Simulation summary

reaction cyclo[CH(SiH3)CHCHCHCH]* → cyclo[CH(SiH2)CHCHCHCH]* + H* on Si/Ti-terminated C54-TiSi2(131) (axes a < b < c) | r²SCAN+rVV10//rev-vdW-DF2 (remark: the same calculation in rev-vdW-DF2 missed its lab check) | activation barrier from the adsorbed reactant: 0.07 eV | energy of the transition state relative to the gas-phase reactant: -2.41 eV